formula, space group, case, functional, remark, net moment [μB/atom], measured
Ta2TiCr2C5, R3m, -, WC, -, 0.29, -
CdI2-type vanadium ditelluride, -, biaxially strained by -3% in the (0001) plane, LDA+SOC, -, 0.12, -
CrRbSe2, R-3m, -, DD-PBE0, -, 0.75, -
Fe2CaSi2, I4/mmm, pressure: 2 GPa, PBEsol, -, 0.31, -
PdPtFe3Mn3, P4mm, at the lattice parameters of Mn3Fe3PtNi, PBEsol, -, 0.65, -
Nb2VCN2, P-3m1, at the lattice parameters of TaNb2CN2, LDA, -, 0.00, -
Ni3Pt2CoFe6, P4mm, -, r2SCAN, -, 1.85, -
RuCa2LiO6, I4/m, [110] axis strained uniaxially by -0.8%, PBEsol, -, 0.07, -
VZn2Se4, I-4, biaxially strained by +2.4% in the (001) plane, MGGAC, -, 0.14, -
PtNi3Pd8, P1, "ε = +1.6% along [100], all other strain components zero", r2SCAN, -, 0.49, -
PdPtNi4Mn2, Pmmm, "+2.25% equibiaxial strain in (001), other strain components zero", r2SCAN, -, 1.40, -
Fe4Ga3Ge, R3, -, HSE06, -, 1.11, -
FePdSe4, C2/m, spins 120° spiral, rev-vdW-DF2, -, 0.00, -
CuSrTeO6, P-31m, -, HSE06, -, 0.06, -
NiRuCo6, Pmm2, -, LDA (VWN), -, 1.20, -
ordered MnAl1.5Ga1.5, C222, "+2.4% equibiaxial strain in (001), other strain components zero", HSE06, -, 0.94, -
Co3Ni, P63/mmc, -0.8% uniaxial strain along [1-100], r2SCAN, -, 1.50, -
Mn3Ge, Pm-3m, "+1.5% shear, axes [001] and [110]", r2SCAN, -, 2.31, "unstrained Mn3Ge (D0_22, I4/mmm): saturation moment per atom 0.23 μB (298 K, composition Mn3.4Ge)"
Ni5Co6Ir, Cmmm, [001] axis strained uniaxially by +4.5%, r2SCAN, -, 1.31, -
FeSmSi, P4/nmm, -, PBEsol+U, -, 2.03, saturation moment per atom 0.1 μB (PbFCl type)
AlMn3Ti2, Cmmm, -, r2SCAN, doubtful, 0.90, -
ReSrF6, R-3, -, PBEsol+SOC, -, 0.36, -
TbNaO2, R-3m, -, rMS-RPBEl, -, 1.50, -
AlCo2Mo, Fm-3m, -, r2SCAN, -, 0.75, -